First-principles data

We ran hybrid DFT (HSE06) on Li4N6Sn2Sr3 (#12) and found that its crystallographic density D_x is 4.701 g/cm³, its mean nearest-neighbour (NN) spacing is 2.127 Å, its a is 6.149 Å, its b lattice parameter is 10.83 Å, its lattice parameter c is 6.504 Å and its β angle of the conventional unit cell is 93.53 degrees.